Crystal, System, Theory, Remark, Result
reaction H2* → 2 H* on Al-terminated Al3Ti(110) precovered with 8.6 I per nm², 1.4 nm² surface supercell, optB88-vdW//rev-vdW-DF2, "the same calculation in rev-vdW-DF2 missed its lab check on clean surfaces' barriers; the layer has a lower arrangement that the search missed; the surface itself rearranges; counts from the reactant's rearranged layer; the top may be too high, as its layer is in a higher form than the reactant's; the search may have missed a lower arrangement of the layer; may include a further rebuilding of the surface; a lower path may have been missed; DFT didn't follow the whole path", "Ea,app (from the gas-phase reactant) 1.32 eV"
polar orthorhombic (Pca21) ZrO2 with Zn on 3.12% of the cation sites and compensating vacancies on 1.56% of the O sites, "(111) film at +2% biaxial strain, one quasi-random Zr31ZnO63 cell, uniform polarization reversal with the polar and spacer layers swapping roles", r2SCAN+rVV10, -, volume per cation site (TS) 34.57 Å^3; calculated Eg (at the transition state) 4.10 eV